{"formula": "SrPd8Ga4", "sg": "I4/mmm, no. 139", "xc": "r2SCAN", "interband ε2 (0.5 eV)": 102, "interband ε2 (0.75 eV)": 52, "interband ε2 (1 eV)": 34, "interband ε2 (1.25 eV)": 26, "interband ε2 (1.5 eV)": 20, "interband ε2 (2 eV)": 15}
{"formula": "Y8MgS4", "sg": "I4/m, no. 87", "xc": "r2SCAN+rVV10", "interband ε2 (3 eV)": 6.1, "interband ε2 (5 eV)": 4.9}
{"formula": "PrGa", "sg": "Cmcm, no. 63", "xc": "r2SCAN", "interband ε2 (3 eV)": 11, "interband ε2 (5 eV)": 11}
{"formula": "Pd5Cu2Au5", "sg": "C2/m, no. 12", "xc": "r2SCAN", "interband ε2 (0.5 eV)": 57, "interband ε2 (0.75 eV)": 34, "interband ε2 (1 eV)": 31, "interband ε2 (1.25 eV)": 27, "interband ε2 (1.5 eV)": 22, "interband ε2 (2 eV)": 16}
{"formula": "Ti2MoP2", "sg": "P4/mbm, no. 127", "xc": "r2SCAN", "interband ε2 (3 eV)": 14, "interband ε2 (5 eV)": 11}
{"formula": "SrMg9Ir2", "sg": "I41/amd, no. 141", "xc": "r2SCAN", "interband ε2 (3 eV)": 8.3, "interband ε2 (5 eV)": 3.4}
{"formula": "MgNiSn4", "sg": "I4/mcm, no. 140", "xc": "r2SCAN", "interband ε2 (3 eV)": 19, "interband ε2 (5 eV)": 4.7}
{"formula": "Y4Ni2In5", "sg": "P2/m, no. 10", "xc": "r2SCAN", "interband ε2 (3 eV)": 13, "interband ε2 (5 eV)": 6.4}
{"formula": "Pd2CuGa", "sg": "I4/mmm", "xc": "r2SCAN", "interband ε2 (3 eV)": 8.8, "interband ε2 (5 eV)": 5.5}
{"formula": "SrCu6Sb4", "sg": "P-6, no. 174", "xc": "r2SCAN", "interband ε2 (3 eV)": 17, "interband ε2 (5 eV)": 6.7}
{"formula": "La4Zn2O", "sg": "I4/mmm, no. 139", "xc": "r2SCAN", "interband ε2 (0.5 eV)": 15, "interband ε2 (0.75 eV)": 33, "interband ε2 (1 eV)": 39, "interband ε2 (1.25 eV)": 34, "interband ε2 (1.5 eV)": 27, "interband ε2 (2 eV)": 21}
{"formula": "La2AgSn", "sg": "P4/mmm", "xc": "r2SCAN", "interband ε2 (0.5 eV)": 32, "interband ε2 (0.75 eV)": 35, "interband ε2 (1 eV)": 30, "interband ε2 (1.25 eV)": 27, "interband ε2 (1.5 eV)": 23, "interband ε2 (2 eV)": 16}